Sn5Bi2O13 in P-1 by r2SCAN+rVV10 => V/N 13.9 Å3/atom
MgTi2O3 in R-3m by DFT-r2SCAN => V/N 9.4 Å3/atom
Mo6ThAs2Te6 in R-3 by DFT-r2SCAN => formation energy per atom -0.43 eV atom⁻¹
orthorhombic Bi2SiO5 in Cmc21 by r2SCAN+rVV10 => theoretical smallest direct gap 3.27 eV
Cu3P in P63/mmc by r2SCAN+rVV10 => net magnetization 0.00 μB per atom
AlMgRb2Ge2 in Pmma by DFT-r2SCAN => maximum local moment m_max 0.06 μB, magnetisation μ0M 0.02 T, abs((N_↑ − N_↓)/(N_↑ + N_↓)) at EF 56 %
Rb3BO4 in P21/c by DFT-HSE06 => formation energy per atom -1.64 eV atom⁻¹
Ag3S2O7 in P-1, N on O's site by the study of a defect (r2SCAN, against HSE06's band edges, with one trapped carrier's self-interaction removed) => defect formation energy at mid-gap under the most favorable growth conditions 2.20 eV
double perovskite MoZnBa2O6 by a learned potential, on slabs that it relaxed and DFT didn't => mean surface energy γ of the equilibrium morphology (slabs relaxed by ML force field, not by DFT) 1.08 J/m^2, Wulff area fraction of the main facet family from slabs relaxed with a machine-learning potential but not with DFT 70 %, Wulff shape flatness (MLIP-relaxed slabs, no DFT relaxation) 1, Wulff shape elongation (MLIP-relaxed slabs, no DFT relaxation) 1, Wulff shape sphericity (MLIP-relaxed slabs, no DFT relaxation) 0.95
Cu2Si4O9 in P21/c by r2SCAN+U+rVV10 => mass density 2.99 g/cm³, ΔE vs. competing phases 60 meV atom⁻¹
ScAl2Ge in I4/mmm, (101) surface by DFT-r2SCAN => WF 4.36 eV
Ca3Ir4Ge13 in Pm-3n by DFT-r2SCAN => formation energy per atom -0.42 eV atom⁻¹
SnGe2S6 in Fdd2 by r2SCAN+rVV10 => mass density 3.18 g/cm³, ΔE vs. competing phases 38 meV atom⁻¹, cohesive energy 3.72 eV atom⁻¹
Y3Si6N11 in P4bm by DFT-HSE06 => formation energy per atom -1.42 eV atom⁻¹
AlTaB4 in P6/mmm by DFT-r2SCAN => formation energy per atom -0.38 eV atom⁻¹
(20-3)-oriented Cu4NiGe surface in P21/m, treated as non-magnetic by DFT-r2SCAN => WF 4.81 eV